First-principles data

* Pm-3m Ti3AlC(110) on Pbcn W2C(010): r²SCAN+rVV10 interfacial work of separation 5.35 J/m^2, minimum interfacial distance 2.02 angstrom, work function difference (Ti3AlC minus W2C) -1.47 eV
* V3B4 (001) (Immm)/TiSi (210) (Pnma) stack: r²SCAN+rVV10 interfacial work of separation 3.85 J/m^2, minimum interfacial distance 2.17 angstrom, work function difference (V3B4 minus TiSi) -0.673 eV
* a-Mg0.9Zr0.1O1.1/4H-SiC: dielectric-dependent PBE0 (remark: a learned potential made the glass) calculated band-gap energy of the gate insulator 5.74 eV
* Pmc21 AlInN2(010) [wurtzite (10-10)] on F-43m BN(100): r²SCAN+rVV10 with HSE06 band edges valence-band offset (AlInN2 minus BN) -0.924 eV, conduction-band offset (AlInN2 minus BN) -4.20 eV